Calculated properties

1. NiC2N2SeS (Cm): PET-OMat-S (machine-learned potential) (remark: doubtful: it includes the strain energy of another functional's geometry) enthalpy of mixing ΔH<sub>mix</sub> from the C2/m end members NiC<sub>2</sub>N<sub>2</sub>S<sub>2</sub> and NiC<sub>2</sub>N<sub>2</sub>Se<sub>2</sub> 1.290 meV atom⁻¹